Simulation summary

Task: estimate the rVV10 result for C12H8AgN5O3 (No. 5).
Answer: calculated band gap E_g 1.6 eV